First-principles data

Task: estimate the DFT (r2SCAN) result for interfacial Rh in the Cu(111)/N-TiN(111) coincidence interface (N-terminated TiN) (A = 0.66 nm² per solute, coincidence lattice of 4:3 surface meshes, azimuthal rotation 30°, TiN strained by -2.4% and -2.4%) (remark: this method missed its lab check; an idealized interface, with no sites tried inside the TiN).
Answer: Rice-Wang change in the work of separation per solute atom (negative if embrittling) (solute on the Cu fracture surface) 0.08 eV and change in the work of separation per area (solute on the Cu fracture surface) 0.02 J/m²

Q: What does DFT (r2SCAN) give for Ni segregant at the O-terminated Cu(111)/SiO₂(0001) coincidence interface (SiO₂ as α-quartz) (A = 0.66 nm² per solute, coincidence lattice of 4:1 surface meshes, azimuthal rotation 0°, SiO₂ strained by 2.8% and 2.8%) (remark: this method missed its lab check; an idealized interface, with no sites tried inside the SiO2; the conductor would break within itself first; the bare oxygen-rich face may have a lower form)?
A: The Rice-Wang change in the work of separation per solute atom (negative if embrittling) (solute on the Cu fracture surface) is -0.08 eV and the change in the work of separation per area (solute on the Cu fracture surface) is -0.02 J/m².

Task: estimate the RPBE result for W at the coincidence interface of Ir(111) with N-terminated WC-type TaN(0001) (one solute atom per 1.02 nm², matched at 16:13 surface cells, rotated by 13.9°, TaN strained by 2.7% and 2.7%) (remark: the same calculation in r2SCAN missed its lab check; an idealized interface, with no sites tried inside the TaN; the fracture surfaces are metastable).
Answer: Rice-Wang change in the work of separation per solute atom (negative if embrittling) (solute on the TaN fracture surface) 1.41 eV

Q: What does DFT (PBEsol) give for Mg at the Ir(111)/3C-SiC(111) coincidence interface with Si-terminated SiC (A = 0.77 nm² per solute, coincidence lattice of 4:3 surface meshes, azimuthal rotation 30°, SiC strained by 1.9% and 1.9%) (remark: the same calculation in r2SCAN missed its lab check; an idealized interface, with no sites tried inside the SiC; the conductor would break within itself first; includes a transfer of charge that parted faces wouldn't have)?
A: The Rice-Wang change in the work of separation per solute atom (negative if embrittling) (solute on the SiC fracture surface) is -0.21 eV.

Q: What does RPBE+D4 give for substitutional Mg at the Cu site of the coincident-site heterointerface between Al-terminated θ-phase CuAl₂(001) and a two-layer graphene stack (area per solute 1.08 nm², commensurate at 3:20 surface cells, twist angle of 15°, in-plane strains of 3.5% and -0.4% in the graphene) (remark: the same calculation in r2SCAN missed its lab check; an idealized interface, with no sites tried inside the graphene; its dispersion energy is unsure; its electronic state is unsure; a lower, rearranged form isn't counted; may depend strongly on the coverage; a lower, rearranged form on a fracture surface isn't counted)?
A: The Rice-Wang change in the work of separation per solute atom (negative if embrittling) (solute on the graphene fracture surface) is 0.70 eV.

Q: What does DFT (PBEsol) give for Cu substituting for Ni at the Σ5 (210)[001] symmetric tilt grain boundary in NiAl with the CsCl structure (one segregated atom for every 0.73 nm² of boundary) (remark: not checked against measurements)?
A: The Rice-Wang change in the work of separation per solute atom (negative if embrittling) (solute at its most stable site on either fracture surface) is -0.48 eV.

Task: estimate the RPBE result for P at the Mo(110)/Ti(0001) coincidence interface (interfacial solute density of one atom per 1.05 nm², 15:14 surface cells in coincidence at 0.4°, titanium layer strained by 1.4% and -0.6%) (remark: the same calculation in r2SCAN missed its lab check; an idealized interface, with no sites tried inside the Ti; the partner has distorted; the host has moments that may be an artifact).
Answer: Rice-Wang change in the work of separation per solute atom (negative if embrittling) (solute on the Ti fracture surface) 0.24 eV

Task: estimate the RPBE result for Ta substituting for Si at the coincidence interface of Si-terminated CoSi2(111) with Ta-terminated WC-type TaN(0001) (A = 0.86 nm² per solute, coincidence lattice of 7:12 surface meshes, azimuthal rotation 10.9°, TaN strained by -2.2% and -2.2%) (remark: the same calculation in r2SCAN missed its lab check; an idealized interface, with no sites tried inside the TaN; the conductor would break within itself first).
Answer: Rice-Wang change in the work of separation per solute atom (negative if embrittling) (solute on the CoSi2 fracture surface) 0.25 eV

Q: What does DFT (PBEsol) give for Zn at the coincidence interface of Mo(110) with N-terminated TiN(111) (one solute atom per 0.98 nm², matched at 14:13 surface cells, rotated by 0.8°, TiN strained by 0.2% and -2.7%) (remark: the same calculation in r2SCAN missed its lab check; an idealized interface, with no sites tried inside the TiN; the fracture surfaces are metastable)?
A: The Rice-Wang change in the work of separation per solute atom (negative if embrittling) (solute on the TiN fracture surface) is -1.40 eV.

Task: estimate the DFT (PBEsol) result for B at a Σ = 13 (320)[001] symmetric tilt GB in face-centred cubic Cu (one segregated atom for every 0.69 nm² of boundary) (remark: only its sign in r2SCAN was checked against measurements).
Answer: Rice-Wang change in the work of separation per solute atom (negative if embrittling) (solute at its most stable site on either fracture surface) 0.58 eV

Task: estimate the DFT (PBEsol) result for Al at the coincidence interface of Ru(0001) with β-Si₃N₄(0001) (A = 1.58 nm² per solute, coincidence lattice of 25:3 surface meshes, azimuthal rotation 30°, Si₃N₄ strained by 2.6% and 2.6%) (remark: the same calculation in r2SCAN missed its lab check; an idealized interface, with no sites tried inside the Si3N4; the fracture surfaces are metastable; includes a transfer of charge that parted faces wouldn't have).
Answer: Rice-Wang change in the work of separation per solute atom (negative if embrittling) (solute on the Si3N4 fracture surface) -0.02 eV

Task: estimate the DFT (PBEsol) result for Zn segregated at the Σ5 (310)[001] symmetric tilt grain boundary in fcc Ir (one segregated atom for every 0.94 nm² of boundary) (remark: only its sign in r2SCAN was checked against measurements).
Answer: Rice-Wang change in the work of separation per solute atom (negative if embrittling) (solute at its most stable site on either fracture surface) -1.25 eV

Q: What does DFT (r2SCAN) give for Cr at the Rh(111)/β-Si₃N₄(0001) coincidence interface (A = 1.56 nm² per solute, coincidence lattice of 25:3 surface meshes, azimuthal rotation 30°, Si₃N₄ strained by 2% and 2%) (remark: this method missed its lab check; an idealized interface, with no sites tried inside the Si3N4; the host has moments that may be an artifact; the fracture surfaces are metastable)?
A: The Rice-Wang change in the work of separation per solute atom (negative if embrittling) (solute on the Rh fracture surface) is 0.09 eV and the change in the work of separation per area (solute on the Rh fracture surface) is 0.01 J/m².

Q: What does DFT (PBEsol) give for O at the Ta Σ3 (112) symmetric tilt GB with [11̄0] tilt axis (bcc) (one segregated atom for every 0.80 nm² of boundary) (remark: only its sign in r2SCAN was checked against measurements)?
A: The Rice-Wang change in the work of separation per solute atom (negative if embrittling) (solute at its most stable site on either fracture surface) is -0.95 eV.

Task: estimate the DFT (r2SCAN) result for Nb at the coincidence interface of Cu(111) with Ta-terminated WC-type TaN(0001) (one solute atom per 0.66 nm², matched at 4:3 surface cells, rotated by 30°, TaN strained by -0.6% and -0.6%) (remark: this method missed its lab check; an idealized interface, with no sites tried inside the TaN; the host has moments that may be an artifact; the conductor would break within itself first).
Answer: Rice-Wang change in the work of separation per solute atom (negative if embrittling) (solute on the Cu fracture surface) 0.71 eV and change in the work of separation per area (solute on the Cu fracture surface) 0.17 J/m²

Task: estimate the RPBE result for Ti substituting for Al at the Σ11 (113)[1-10] symmetric tilt grain boundary in L12 Al3Sc (one solute atom per 1.11 nm²) (remark: not checked against measurements).
Answer: Rice-Wang change in the work of separation per solute atom (negative if embrittling) (solute at its most stable site on either fracture surface) 0.20 eV